Computed values

- Cl incorporated on the Si sublattice where Si-terminated CoSi2(111) meets N-terminated WC-type TaN(0001) in a coincidence lattice, 1 solute per 0.86 nm², 7:12 surface unit cell match, twist angle 10.9°, TaN strain -2.2% and -2.2%: r²SCAN (remark: not checked against measurements; an idealized interface, with no sites tried inside the TaN; a lower structure may exist; the clean interface may be only metastable; the conductor would break within itself first; the fracture surfaces are metastable) free-surface segregation energy from a substitutional site in bulk CoSi2 (negative if bound), solute on the CoSi2 fracture surface -3.62 eV